Calculated properties

r2SCAN+U predicts that Sr$_2$Ca$_6$Mn$_8$O$_{23}$ (space group Pmm2) has a ρλ product along the least favorable axis of 191 ×10⁻¹⁶ Ω m² and a spin polarization of the current of 100 %.
r2SCAN predicts that LiAcTeO$_5$ (space group C2/c) has a m$_e$* of 0.59 mₑ.
r2SCAN+rVV10 predicts that Rb$_2$KNpSe$_4$ (space group P2/m) has a formation energy from the elements of -1.42 eV/atom.
r2SCAN gives TiV$_2$Al$_2$ (space group P4/mbm) a ρλ product along the least favorable axis of 44.2 ×10⁻¹⁶ Ω m².
r2SCAN predicts that Ni$_9$ZnSb$_2$ (space group P4/mmm) has a log-log slope of magnetic moment versus volume of 3.85 and a bulk modulus (K) of 187 GPa.
HSE06 gives NaCoPu$_2$O$_8$ (space group Cmmm) a calculated lowest direct bandgap of 0.12 eV.
r2SCAN+rVV10 predicts that BaCaTe4 (space group P4/nbm) has an elastic stiffness constant C$_{11}$ of 61.3 GPa, an elastic stiffness constant C$_{12}$ of 40.0 GPa, an elastic stiffness constant C$_{13}$ of 19.1 GPa, an elastic stiffness constant C$_{33}$ of 59.4 GPa, an elastic stiffness constant C$_{44}$ of 21.6 GPa and an elastic stiffness constant C$_{66}$ of 42.2 GPa.
r2SCAN+rVV10 gives CuNb$_2$Se$_4$ (space group P3m1) a formation energy from the elements of -0.85 eV/atom.
r2SCAN gives Hf3Zr3AlBi2 (space group P-62m) an EFG V$_{zz}$ (Bi) of 3.08 ×10²¹ V/m², an asymmetry parameter η of the Bi EFG tensor of 0.00, a Bi NQCC (absolute value) of 31.5 MHz and a highest Bi NQR frequency of 5.25 MHz.
r2SCAN gives Y$_4$GaSe$_2$S (space group P2/m) a ħω_p of 3.64 eV, a r.m.s. Fermi speed of 5.77 ×10⁵ m/s, a resistivity–mean free path product (ρλ) of 22.9 ×10⁻¹⁶ Ω m², a ħω_p,min of 3.32 eV, a maximum plasma energy ħω_p of 3.90 eV and a ρλ product along the best axis of 20.8 ×10⁻¹⁶ Ω m².
r2SCAN predicts that Y$_3$Co$_2$Ag (space group P4/mmm) has an electronic density of states at the Fermi level N(E$_F$) of 0.48 per eV per atom.
HSE06 gives Cu$_3$P$_2$S$_8$ (space group P-3m1) a calculated lowest direct bandgap of 2.05 eV.
r2SCAN+U+rVV10 predicts that TlCaTiBr$_6$ (space group C2/c) has an absolute difference between majority- and minority-spin VBM energies of 0.43 eV and an opposite-spin conduction band edge above the CBM of 0.65 eV.
r2SCAN predicts that Mg$_9$InAl$_2$ (space group P4/mmm) has an elastic stiffness constant C$_{11}$ of 77.1 GPa, an elastic stiffness constant C$_{12}$ of 33.3 GPa, an elastic stiffness constant C$_{13}$ of 31.4 GPa, an elastic stiffness constant C$_{33}$ of 77.8 GPa, an elastic stiffness constant C$_{44}$ of 29.2 GPa and an elastic stiffness constant C$_{66}$ of 29.8 GPa.
r2SCAN predicts that Rb$_3$LuSi$_2$O$_7$ (space group P6$_3$/mmc) has a m$_h$ (∥ ab) of 2.1 mₑ.
r2SCAN predicts that SrNi$_3$Ga$_2$ (space group P6/mmm) (remark: metallic, and in good metals electrons carry most of the heat) has a B/G of 1.86, a longitudinal speed of sound of 5.15 km s⁻¹, a transverse wave speed c$_T$ of 2.88 km s⁻¹, an average elastic wave velocity v$_m$ of 3.21 km s⁻¹, a Debye temperature θ$_D$ of 382 K and a minimum phonon thermal conductivity of 0.97 W m⁻¹ K⁻¹.
r2SCAN predicts that Zn$_3$Sn (space group P-1) has a formation energy from the elements of 0.12 eV/atom.
r2SCAN+U gives Zn$_3$Mn$_2$Ta$_4$O$_{16}$ (space group P1) a G-modulus of 44.4 GPa, a Young's modulus (Y) of 119 GPa, a Poisson ratio of 0.34, a calculated density of 7.41 g/cm^3, a bulk modulus (K) of 118 GPa and a Ranganathan–Ostoja-Starzewski anisotropy index of 2.2.
r2SCAN predicts that Cr$_2$MnIrN (space group Pmm2) has a number of 2p electrons per nitrogen atom in filled states of 4.3 and an occupied N 2p band center relative to the Fermi level of -5.90 eV.
r2SCAN gives HfV2B4 (space group Immm) an optical reflectivity R at 450 nm of 47 %, an optical reflectivity R at 550 nm of 51 %, an optical reflectivity R at 633 nm of 54 % and an optical reflectivity R at 650 nm of 55 %.
r2SCAN+U+rVV10 gives WF$_5$ (space group C2/c) an electron effective mass for density of states calculations of 8.3 mₑ, an effective conduction band density of states (300 K) of 6e+20 cm^-3, an energy difference from the first conduction band to the next with the same spin of 0.45 eV, an exchange splitting between the conduction band minima of the two spin channels of 0.46 eV, a m$_h$ of 8.0 mₑ and a hole DOS mass m$_{dh}$ of 10 mₑ.
r2SCAN predicts that Ba$_2$Zn$_6$GaAl (space group C2/m) has a PDOS(E$_F$) of barium 5d orbitals per eV per atom of Ba of 0.82, a PDOS(E$_F$) of zinc 3d orbitals per eV per atom of Zn of 0.009, a PDOS(E$_F$) of gallium 4s orbitals per eV per atom of Ga of 0.042, a PDOS(E$_F$) of gallium 4p orbitals per eV per atom of Ga of 0.48 and a PDOS(E$_F$) of aluminum 3p orbitals per eV per atom of Al of 0.49.
r2SCAN+rVV10 predicts that C$_{14}$H$_{13}$NOS (space group P2$_1$) has a V/N of 9.6 A^3/atom.
r2SCAN gives Sc2Ni2Pt (space group P4/mbm) a PDOS(E$_F$) of scandium 3d orbitals per eV per atom of Sc of 0.57, a PDOS(E$_F$) of nickel 3d orbitals per eV per atom of Ni of 0.40 and a PDOS(E$_F$) of platinum 5d orbitals per eV per atom of Pt of 0.23.